Within RPBE, the Cu_Si substitutional defect at the (011) twin boundary of MnP-type NiSi (areal solute density 1.51 atoms/nm²) (remark: not checked against measurements; the solute's site lies off the boundary plane) is found to have a segregation energy at the most favourable site relative to the corresponding bulk NiSi site, negative if bound of 0.10 eV.